Calculated properties

Formula & Space group & System & Functional & Remark & Result \\
\hline
decomposition of surface-bound CH3OH to surface-bound CH3O and H on Ru(0001) with 5.9 coadsorbed O atoms per nm² & - & slab area 1.02 × 10⁻¹⁴ cm² per cell & optB88-vdW//rev-vdW-DF2 & not checked against measurements & reaction energy relative to isolated adsorbed species, without coadsorbate interactions 0.25 eV \\
amorphous GaZnO_x (Ga/Zn = 1/1) & - & O atom (bonded to 2 Ga and 2 Zn at 1.86 to 2.28 Å), quenched sample no. 5, free of defects & r2SCAN with semicore states & such values missed their lab check; a learned potential made the glass; the sign means little, as η is near 1 & electric quadrupole coupling constant C_Q of the O-17 nucleus 3.59 MHz \\
BN & F-43m & B knock-on, PKA bonded to 4 N, 184-atom supercell, 0 K, recoil along [1 1 0.17], 28° from the direction to a bonded neighbor, impact parameter 0.3 Å relative to the B atom 2.5 Å ahead & r2SCAN molecular dynamics & - & peak displacement of the struck atom (11.9 eV recoil) 0.94 Å; peak displacement of the struck atom (17.2 eV recoil) 1.28 Å; peak displacement of the struck atom (20.6 eV recoil) 1.51 Å; peak displacement of the struck atom (24.8 eV recoil) 1.82 Å; peak displacement of the struck atom (29.7 eV recoil) 2.29 Å; peak displacement of the struck atom (35.7 eV recoil) 3.15 Å \\
InGaZnO4 & P2/m & N-N pair (N_O–N_O), Ga and Zn ordered in rows, charge +2, spin 1, on the O site with 2 Ga and 2 Zn at a mean 1.99 Å and the O site with 3 In and 1 Zn at a mean 2.12 Å, about C1 symmetry, nucleus: Ga with 4 O at 1.87 to 2.13 Å and 1 N at 2.00 Å, 2.81 Å from the atom with the most spin & HSE & the ground state is unsure; the isotropic part lacks core polarization & isotropic hyperfine parameter a(⁶⁹Ga) 202 MHz; Ga-69 dipolar hyperfine constant A_dip (A∥ = A_iso + 2A_dip) 11.8 MHz \\